First-principles data

an O vacancy in amorphous Sn-Zn oxide (Sn:Zn = 1:2), mean over sites by DD-PBE0 (remark: a learned potential made the glass; not checked against measurements; in r2SCAN it would probably ionise first at most sites; a larger cell would probably lower r2SCAN's barrier at most sites) => lowest single-hop migration barrier of the vacancy in charge state 0 1.46 eV
amorphous In-Ga-O with In:Ga = 2:1, O atom (bonded to 4 In; 2.85 Å from the defect) at an O vacancy (charge 0; the missing O was bonded to 2 In and 1 Ga; nearest metals In at 1.6 Å, Ga at 1.7 Å, In at 2.6 Å, In at 3.3 Å and In at 3.6 Å) by HSE06 on r2SCAN geometries (remark: such values missed their lab check; a learned potential made the glass) => ¹⁷O QCC (C_Q) 2.98 MHz
interstitial H in amorphous In-Y oxide (In:Y = 5:1), mean over sites, Fermi level at the conduction band minimum, against ½H2 by HSE06 hybrid DFT (remark: a learned potential made the glass; not checked against measurements) => formation energy of the defect in the +1 charge state -0.73 eV, defect formation energy for q = -1, with only the hydride counted at q = -1 1.11 eV
a-InGaZnO (In:Ga:Zn = 4:1:1), Ga atom (bonded to 4 O at 1.84 to 1.88 Å), quenched sample no. 7, free of defects by r2SCAN meta-GGA (remark: such values missed their lab check; a learned potential made the glass) => ⁷¹Ga quadrupolar coupling constant C_Q 12.3 MHz, η (EFG) 0.76